Computed values

r²SCAN run on gamma-Rh2Zn11 finished: temperature coefficient of resistance (TCR) at 300 K = 0.35 % per K, 77 K resistivity = 4.4 μΩ-cm, resistivity of a 8 nm nanowire along the most favorable of the three axes at 300 K = 48 μΩ-cm, current-weighted electron mean free path at 300 K = 6.8 nm, Drude lifetime τ_D at T = 300 K = 9.6 fs, electronic contribution to the thermal conductivity at 300 K (Wiedemann–Franz law) = 31 W m-1 K-1
PBEsol+SOC run on CrB-type TaB finished: temperature coefficient of resistance (TCR) at 300 K = 0.44 % per K, 77 K resistivity = 1.0 μΩ-cm, resistivity of a 8 nm nanowire along the most favorable of the three axes at 300 K = 25 μΩ-cm, current-weighted electron mean free path at 300 K = 17 nm, Drude lifetime τ_D at T = 300 K = 23 fs, electronic contribution to the thermal conductivity at 300 K (Wiedemann–Franz law) = 70 W m-1 K-1
r²SCAN run on hexagonal Y3NiPt2Zn3 (space group P-62m, hexagonal) finished: temperature coefficient of resistance (TCR) at 300 K = 0.35 % per K, 77 K resistivity = 8.7 μΩ-cm, resistivity of a 8 nm nanowire along the most favorable of the three axes at 300 K = 31 μΩ-cm, current-weighted electron mean free path at 300 K = 3.9 nm, Drude lifetime τ_D at T = 300 K = 6.7 fs, electronic contribution to the thermal conductivity at 300 K (Wiedemann–Franz law) = 16 W m-1 K-1
r²SCAN run on tetragonal Pt5AlP (space group P4/mmm, tetragonal) finished: temperature coefficient of resistance (TCR) at 300 K = 0.35 % per K, 77 K resistivity = 4.3 μΩ-cm, resistivity of a 8 nm nanowire along the most favorable of the three axes at 300 K = 50 μΩ-cm, current-weighted electron mean free path at 300 K = 22 nm, Drude lifetime τ_D at T = 300 K = 25 fs, electronic contribution to the thermal conductivity at 300 K (Wiedemann–Franz law) = 35 W m-1 K-1
r²SCAN run on tetragonal NbB2 (space group I41/amd, tetragonal) finished: temperature coefficient of resistance (TCR) at 300 K = 0.46 % per K, 77 K resistivity = 0.73 μΩ-cm, resistivity of a 8 nm nanowire along the most favorable of the three axes at 300 K = 16 μΩ-cm, current-weighted electron mean free path at 300 K = 7.1 nm, Drude lifetime τ_D at T = 300 K = 7.7 fs, electronic contribution to the thermal conductivity at 300 K (Wiedemann–Franz law) = 78 W m-1 K-1
r²SCAN run on tetragonal Pd4Au3In (space group I4/mmm, tetragonal) finished: temperature coefficient of resistance (TCR) at 300 K = 0.35 % per K, 77 K resistivity = 0.96 μΩ-cm, resistivity of a 8 nm nanowire along the most favorable of the three axes at 300 K = 32 μΩ-cm, current-weighted electron mean free path at 300 K = 46 nm, Drude lifetime τ_D at T = 300 K = 50 fs, electronic contribution to the thermal conductivity at 300 K (Wiedemann–Franz law) = 150 W m-1 K-1
r²SCAN run on ScPtGe (space group Pnma) finished: temperature coefficient of resistance (TCR) at 300 K = 0.36 % per K, 77 K resistivity = 5.7 μΩ-cm, resistivity of a 8 nm nanowire along the most favorable of the three axes at 300 K = 34 μΩ-cm, current-weighted electron mean free path at 300 K = 6.4 nm, Drude lifetime τ_D at T = 300 K = 9.4 fs, electronic contribution to the thermal conductivity at 300 K (Wiedemann–Franz law) = 23 W m-1 K-1
r²SCAN run on alpha-Ta5Si3 (space group I4/mcm) finished: temperature coefficient of resistance (TCR) at 300 K = 0.37 % per K, 77 K resistivity = 3.4 μΩ-cm, current-weighted electron mean free path at 300 K = 7.9 nm, Drude lifetime τ_D at T = 300 K = 13 fs, electronic contribution to the thermal conductivity at 300 K (Wiedemann–Franz law) = 32 W m-1 K-1, ħΩ_p = 4.0 eV
r²SCAN run on orthorhombic Sc4As3Se (space group Cmmm, orthorhombic) finished: temperature coefficient of resistance (TCR) at 300 K = 0.39 % per K, 77 K resistivity = 1.7 μΩ-cm, resistivity of a 8 nm nanowire along the most favorable of the three axes at 300 K = 32 μΩ-cm, current-weighted electron mean free path at 300 K = 14 nm, Drude lifetime τ_D at T = 300 K = 20 fs, electronic contribution to the thermal conductivity at 300 K (Wiedemann–Franz law) = 44 W m-1 K-1
r²SCAN run on Sc6S5 (space group C2/m) finished: temperature coefficient of resistance (TCR) at 300 K = 0.38 % per K, 77 K resistivity = 7.6 μΩ-cm, resistivity of a 8 nm nanowire along the most favorable of the three axes at 300 K = 94 μΩ-cm, current-weighted electron mean free path at 300 K = 5.0 nm, Drude lifetime τ_D at T = 300 K = 13 fs, electronic contribution to the thermal conductivity at 300 K (Wiedemann–Franz law) = 11 W m-1 K-1
r²SCAN run on orthorhombic LaNi2Al5 (space group Immm, orthorhombic) finished: temperature coefficient of resistance (TCR) at 300 K = 0.38 % per K, 77 K resistivity = 1.5 μΩ-cm, resistivity of a 8 nm nanowire along the most favorable of the three axes at 300 K = 26 μΩ-cm, current-weighted electron mean free path at 300 K = 15 nm, Drude lifetime τ_D at T = 300 K = 18 fs, electronic contribution to the thermal conductivity at 300 K (Wiedemann–Franz law) = 64 W m-1 K-1
r²SCAN run on rhombohedral BaNi2Ga (space group R-3m, rhombohedral) finished: temperature coefficient of resistance (TCR) at 300 K = 0.35 % per K, 77 K resistivity = 4.5 μΩ-cm, resistivity of a 8 nm nanowire along the most favorable of the three axes at 300 K = 28 μΩ-cm, current-weighted electron mean free path at 300 K = 8.1 nm, Drude lifetime τ_D at T = 300 K = 15 fs, electronic contribution to the thermal conductivity at 300 K (Wiedemann–Franz law) = 31 W m-1 K-1